Calculated properties

Task: estimate the rev-vdW-DF2 result for Rh(cyclo[C(CH$_{2}$)CHCHCHCH]) on Rh(211) with an O areal density of 5.6 nm⁻² (1.07 nm² cell) (remark: this method missed its lab check on clean surfaces; the search may have missed a lower arrangement of the layer).
Answer: formation energy (against Rh(s), CH4(g) and H2(g)) 5.06 eV

Task: estimate the r²SCAN+rVV10//rev-vdW-DF2 result for atomic H adsorbed on Al-terminated γ-TiAl(110) precovered with 17.5 Al per nm² (1.37 nm² cell) (remark: the same calculation in rev-vdW-DF2 missed its lab check on clean surfaces; the slab's lower magnetic state isn't used).
Answer: formation energy (against H2(g)) -0.14 eV and change in adsorption energy from the clean surface (positive if weaker) 0.50 eV

Task: estimate the RPBE//rev-vdW-DF2 result for O(ads) on Ru(0001) with an existing PF$_{3}$ coverage of 2.9 nm⁻² (1.02 nm² cell) (remark: the same calculation in rev-vdW-DF2 missed its lab check on clean surfaces).
Answer: formation energy (against H2O(g) and H2(g)) -0.05 eV and change in adsorption energy from the clean surface (positive if weaker) 0.13 eV

Q: What does r2SCAN meta-GGA give for H interstitial near the interfaces of Hf$_{0.5}$Zr$_{0.5}$O$_{2}$ on SiO$_{2}$ on Si(001) (1.3 Å into the amorphous SiO2 from interface 1, the upper (001) face of Si against SiO2, bonded to 1 Si at charge +1, bonded to 1 Si at charge -1, Fermi level at the VBM of Si, against H2 molecules) (remark: one site in one model; not converged with the cell's size; its depth differs with its charge; not checked against measurements)?
A: The formation energy (charge -1) is 1.40 eV.

Q: What does optB86b-vdW on r²SCAN geometries give for a neutral Si-site vacancy in NiSi$_{2}$ (space group Fm$\bar{3}$m) (remark: not checked against measurements)?
A: The formation energy (against bulk Si) is 0.56 eV.

Task: estimate the optB88-vdW//rev-vdW-DF2 result for CHCHCH adsorbed on Al/Cu-terminated θ-CuAl2(101) (remark: the same calculation in rev-vdW-DF2 missed its lab check; the surface itself rearranges).
Answer: formation energy (against CH4(g) and H2(g)) 3.55 eV

Task: estimate the r²SCAN+rVV10//rev-vdW-DF2 result for CH$_{3}$N(CH$_{3}$)CHCH on Al-terminated NiAl(100) (remark: the same calculation in rev-vdW-DF2 missed its lab check).
Answer: formation energy (against CH4(g), NH3(g) and H2(g)) 2.63 eV

Task: estimate the HISS result for a near-interface Ga vacancy, Al$_{2}$SiO$_{5}$ on (0001) GaN (6.1 Å into the GaN from interface 1, the Ga face, (0001), of GaN against Al2SiO5, at a site bonded to 4 N, Fermi level at the VBM of GaN, against α-Ga) (remark: one site in one model; the defect moves or rebonds away from this site; a hybrid's energy for a metal is a doubtful reference; not checked against measurements).
Answer: formation energy (charge +2) 5.06 eV

Task: estimate the RPBE//rev-vdW-DF2 result for Hf(NH$_{2}$)F* on Hf/N-terminated HfN(100) (remark: the same calculation in rev-vdW-DF2 missed its lab check).
Answer: formation energy (against Hf(s), HF(g), NH3(g) and H2(g)) -2.41 eV

Task: estimate the HISS result for interstitial hydrogen near the 4H-SiC(11$\bar{2}$0)/SiO$_{2}$ interface (2.2 Å into the amorphous SiO2 from interface 1, bonded to 1 O at charge +1, bonded to 1 O at charge -1, Fermi level at the VBM of 4H-SiC, against H2 molecules) (remark: one site in one model; the H stays a proton, with its electrons on the stack's own atoms; its depth differs with its charge; not checked against measurements).
Answer: formation energy (charge -1) 2.03 eV

Q: What does HISS give for near-interface V_Si in a SiO$_{2}$/Si$_{0.75}$Ge$_{0.25}$(001) stack (Si$_{0.75}$Ge$_{0.25}$ strained to Si) (2.2 Å into the Si0.75Ge0.25 from interface 1, at a site bonded to 1 Ge + 3 Si, Fermi level at the VBM of Si0.75Ge0.25, against Si) (remark: one site in one model; not checked against measurements)?
A: The formation energy (charge -2) is 4.58 eV.

Task: estimate the HSE06 hybrid DFT result for an O vacancy near the interface of Al2O3 on Al0.25Ga0.75N(0001) (0.8 Å into the amorphous Al2O3 from interface 1, the Ga face, (0001), of Al0.25Ga0.75N against Al2O3, at a site bonded to 2 Al + 1 Ga, Fermi level at the VBM of Al0.25Ga0.75N, against O2 molecules) (remark: one site in one model; not checked against measurements).
Answer: formation energy (charge +1) 3.17 eV and formation energy (charge 0) 5.22 eV

Q: What does r2SCAN meta-GGA give for interstitial F in amorphous In-Ga-Zn oxide (In:Ga:Zn = 3:1:1) (at a site where it rests at charge -1 as a fluoride ion, with F bonded to In at 2.24 Å, In at 2.34 Å, In at 2.47 Å, Fermi level at the conduction band minimum, against ½F2) (remark: a learned potential made the glass; not checked against measurements; one site in one model)?
A: The formation energy (charge -1) is -3.10 eV.

Q: What does HSE06 hybrid DFT give for interstitial O in amorphous In-Ga-O with an In/Ga atomic ratio of 1/1 (at a site where it rests at charge 0 as a peroxide ion, with O bonded to Ga at 1.91 Å, In at 2.38 Å, and O bonded to In at 2.12 Å, In at 2.13 Å, Fermi level at the conduction band minimum, against ½O2) (remark: a learned potential made the glass; not checked against measurements, and a related check on crystals missed; one site in one model)?
A: The formation energy (charge 0) is 1.03 eV and the formation energy (charge -2) is -0.38 eV.

Q: What does HISS give for a Ga vacancy near the interface of SiO$_{2}$ on polar GaN (3.3 Å into the GaN from interface 1, the Ga face, (0001), of GaN against SiO2, at a site bonded to 4 N, Fermi level at the VBM of GaN, against α-Ga) (remark: one site in one model; the defect moves or rebonds away from this site; a hybrid's energy for a metal is a doubtful reference; not checked against measurements)?
A: The formation energy (charge +3) is 4.62 eV and the formation energy (charge +2) is 5.71 eV.

Task: estimate the RPBE//rev-vdW-DF2 result for Zr(cyclo[CCHCHCHCH])(CH3)2Cp adsorbed on Al-terminated D023-ZrAl3(110) (remark: the same calculation in rev-vdW-DF2 missed its lab check).
Answer: formation energy (against Zr(s), CH4(g) and H2(g)) 12.92 eV

Task: estimate the r2SCAN meta-GGA result for interstitial O atom in the vicinity of the a-Al$_{2}$O$_{3}$/a-InGa$_{3}$Zn$_{2}$O$_{8}$ interface (2.9 Å into the amorphous Al2O3 from interface 2, bonded to 4 Al at charge +2, bonded to 3 Al at charge -2, Fermi level at the VBM of amorphous InGa3Zn2O8, against O2 molecules) (remark: one site in one model; the defect moves or rebonds away from this site; its depth differs with its charge; not checked against measurements).
Answer: formation energy (charge -1) 1.90 eV

Task: estimate the HSE06 hybrid DFT result for an oxygen vacancy close to the interface between amorphous Al$_{2}$O$_{3}$ and ($\bar{2}$01) β-Ga$_{2}$O$_{3}$ (1.4 Å into the amorphous Al2O3 from interface 1, at a site bonded to 3 Al, Fermi level at the VBM of β-Ga2O3, against O2 molecules) (remark: one site in one model; not checked against measurements).
Answer: formation energy (charge +1) 3.39 eV and formation energy (charge 0) 6.89 eV

Task: estimate the DD-PBE0 result for oxygen interstitial (O_i) in a-In-Ga-Zn-O with In:Ga:Zn = 2:1:2 (at a site where it rests at charge 0 as a peroxide ion, with O bonded to Ga at 2.12 Å, In at 2.23 Å, and O bonded to Ga at 1.94 Å, Zn at 1.97 Å, Fermi level at the conduction band minimum, against ½O2) (remark: a learned potential made the glass; not checked against measurements, and a related check on crystals missed; a single hole may be bound too weakly; one site in one model; includes a lasting rearrangement of the glass).
Answer: formation energy (charge -1) 0.15 eV

Q: What does r²SCAN+rVV10//rev-vdW-DF2 give for CHCCC* on Al/Ru-terminated RuAl(110) (remark: the same calculation in rev-vdW-DF2 missed its lab check; the slab's lower magnetic state isn't used)?
A: The formation energy (against CH4(g) and H2(g)) is 5.91 eV.

Task: estimate the HISS result for the F dopant at the O site of amorphous Ga-Zn-O with cation ratio Ga:Zn = 1:1 (at an O site originally bonded to Ga at 1.86 Å, Ga at 1.87 Å, Zn at 1.93 Å, Fermi level at the conduction band minimum, against ½F2 and ½O2) (remark: a learned potential made the glass; not checked against measurements; one site in one model; includes a lasting rearrangement of the glass).
Answer: formation energy (charge -1) -0.85 eV

Task: estimate the HISS result for an O vacancy near the interface of HfO2/SiO2 on Si(001) (model 2) (0.3 Å into the amorphous HfO2 from interface 3, the second interface of SiO2 with HfO2, at a site bonded to 3 Hf, Fermi level at the VBM of Si, against O2 molecules) (remark: one site in one model; not checked against measurements).
Answer: formation energy (charge +1) 6.16 eV and formation energy (charge 0) 7.02 eV

Q: What does optB88-vdW//rev-vdW-DF2 give for COOH/Ir(100) (remark: the same calculation in rev-vdW-DF2 missed its lab check)?
A: The formation energy (against H2O(g), CH4(g) and H2(g)) is 0.75 eV.

Task: estimate the r2SCAN meta-GGA result for O_i near the amorphous SiO$_{2}$/amorphous InGaZnO$_{4}$ interface, model 2 (4.0 Å into the amorphous InGaZnO4 from interface 2, bonded to 2 In + 1 Zn at charge +1, bonded to 2 In + 1 Zn at charge -2, Fermi level at the VBM of amorphous InGaZnO4, against O2 molecules) (remark: one site in one model; the defect moves or rebonds away from this site; not checked against measurements).
Answer: formation energy (charge +1) 0.02 eV and formation energy (charge 0) 0.28 eV